Compound; Symmetry; Case; Theory; Remark; Result; measured
Mg5Se2Te4Zn; P3m1; -; PBEsol+U; -; mean atomic volume 30 Å^3/atom; -
N3Sc2Zr; Immm; -; HSE12s; -; θ_D from elastic constants 858.0 K; -
Si6Ta2W; C222; -; rSCAN; -; calculated electronic band gap 0.0 eV; -
NaLaHgBr6; P312; at 1 GPa; HSEsol; -; calculated min. direct gap 3.417 eV; -
FTeY; C2/m; -; DFT (r2SCAN); -; "lattice constant a 7.192 Å; unit cell dimension b 4.156 Å; c lattice constant 10.12 Å; calculated density 5.325 g/cm3; mean nearest-neighbor separation 2.712 Å; Te–neighbour distance averaged over the 4 closest atoms 3.035 Å"; -
Al2Ir3Ta; P4/mmm; -; DFT (r2SCAN); -; resistivity ρ at 300 K 6 uOhm cm; -
Au3CuMn2; P4/mmm; -; HSEsol; doubtful: it relaxed to a cell whose proportions differ from the given one's by over 8%; magnetic moment per atom 0.0 μ_B/atom; -
rock salt CTi; -; +1.5% uniaxial strain along [001], other dimensions held; DFT (r2SCAN); -; "mean nearest-neighbor separation 2.164 Å; shortest C nearest-neighbour distance 2.164 Å; largest C–ligand distance in the first coordination shell 2.196 Å"; -
Ga3P2Sb; Cm; -; HISS; -; mean atomic volume 23 Å^3/atom; -
ScTi5; P-62m; -; hybrid DFT (HSE06); -; mean atomic volume 18 Å^3/atom; -
L21 Co2GaTa; -; -1.2% biaxial strain in the (001) plane; DFT-LDA; -; magnetic moment per atom 0.3 μ_B/atom; -
F6PdSr; Fm-3m; +3% biaxial strain in the (001) plane; DFT (PBEsol); -; total (electronic + ionic) dielectric constant 6; -
Cl2I4Rb2Zr; C2/m; -; DFT (PBEsol); doubtful; conduction-band effective mass 1.30 m_0; -
ClF2Na3; P-3m1; -; B1WC; -; calculated electronic band gap 5.3 eV; -
AsInO4; I4_1/a; -; GW (G0W0@PBE); -; calculated min. direct gap 2.834 eV; -
BiInS2; R3m; -; PET-OMAD-S (machine-learned potential); -; formation energy per atom -0.4 eV per atom; -
O6SrTa2; P-31m; on the lattice of BaTa2O6; N12-SX; -; calculated min. direct gap 6.133 eV; unstrained O6SrTa2 (orthorhombic, Pnma): band gap 4.4 eV
C2ScTa; R3m; -; SevenNet-0 (machine-learned potential); doubtful: the cell is unstable against strain in DFT; "elastic modulus C44 73.15 GPa; Poisson's ratio (Voigt–Reuss–Hill average) 0.317; polycrystalline longitudinal elastic wave velocity v_l 6.113 km s⁻¹; transverse acoustic velocity v_T in polycrystalline form 3.164 km s⁻¹; θ_D from elastic constants 457.7 K"; -
Ni3FeAl4; P4/mmm; -; MS-B86bl; -; mean atomic volume 12 Å^3/atom; -
CsAgH3; I4/mmm; -; DFT (r2SCAN); -; θ_D from elastic constants 164.9 K; -
Rb2Zn2PAs; P-6m2; on the lattice of K2Zn2PAs; hybrid DFT (HSE06); -; calculated electronic band gap 1.6 eV; -
AgNi5; P4/mmm; on the lattice of Ni5Cu; PBEsol+SOC; -; magnetic moment per atom 0.4 μ_B/atom; -
CaMgSn2O6; R3; -; DFT (PBEsol); doubtful; hole conductivity effective mass (directional harmonic mean) 2.931 m_0; -
Zr3Sc3Ru2Pd4; I4/mmm; -1.6% biaxial strain in the (110) plane; DFT (PBEsol); without LO-TO splitting; top zone-centre optical mode 267 cm-1; -